First-principles data

CaI2 (Pnnm), (001) surface, 6.8 Å film / PET-MAD-S 1.6 (machine-learned potential) / E_surf: 0.34 J/m^2
orthorhombic CaH2, neutral vacancy on the H sublattice (11-fold site), cell size N_atoms = 24 / revPBE (remark: doubtful) / net spin magnetisation per cell: 1 μB / highest spin moment of any atom: 0.133 μB
V2CP MAX phase (P63/mmc), (11-20) surface, 7.6 Å film / PET-OMat-S (machine-learned potential) / E_surf: 2.34 J/m^2
PdSeO3, neutral O vacancy (3-fold site) in a sheet, 20-atom cell / PBE (remark: doubtful) / EA: 4.79 eV
(11-20) ordered CdS0.75Se0.25 surface (#156), film thickness 8.5 Å / PBE / E_surf: 0.28 J/m^2
SrFe2P4O14 (#2), Mn on the Fe site (site 2 of 2), substituted fraction x = 1/4 / r2SCAN+rVV10 (remark: not the ground state) / calculated maximum bandgap in the neighbourhood of the Fermi energy: 1.378 eV / calculated E_LUMO − E_HOMO: 1.378 eV
(100) TiTaGe2Si2 surface (#5), film thickness 8.6 Å / optB86b-vdW / DOS near E_F (about ±0.2 eV): 0.567 states/eV per atom
berndtite (SnS2) (#164), 2D slab, thickness of 3 layers / PBEsol+D3(BJ) / ionization energy: 6.67 eV; vs experiment: SnS2 (P-3m1): ionisation energy 6.44 eV (single crystal, 300 K, slight surface contamination, possible band bending, XPS)
La4BiSb (#107) / PET-MAD-S 1.6 (machine-learned potential) / frequency of the lowest Γ-point optical mode (negative values denote imaginary frequencies): -59.84 cm^-1
ordered In0.75Ga0.25P (#38) / MACE-MPA-0+D3(BJ) (machine-learned potential) / bulk modulus: 74 GPa
TiNbCo4 (#216), Ta on the Nb site, substituted fraction x = 1/4 / PBE / DOS near E_F (about ±0.4 eV): 1.511 states/eV per atom / spin polarization near the Fermi level: -12.52 % / highest spin moment of any atom: 0.449 μB
(111) cubic Ag2O surface, film thickness 11.1 Å / r2SCAN / ionization energy: 5.08 eV
TiTaSi4 (#2), Ge on the Si site (next to 4 Si, 3 Ta and 1 Ti), substituted fraction x = 1/24 / PBE / ΔE_sub: 0.47 eV
(11-20) InAlO3 surface (#161), film thickness 10.3 Å / SevenNet-0 (machine-learned potential) / E_surf: 1.06 J/m^2
BiInSe3 (#160), 2D slab, thickness of 2 layers / r2SCAN+D4 (remark: doubtful) / ionization energy: 5.48 eV
cubic Cs3AlF6 (Fm-3m), (110) surface, 13.0 Å film / r2SCAN+rVV10 / calculated direct band gap: 5.872 eV